According to r2SCAN+rVV10, a (113)-oriented In$_{2}$SnBi$_{2}$ surface (C2/m) (outermost layer SnBi, subsurface In) has a work function φ of 4.07 eV.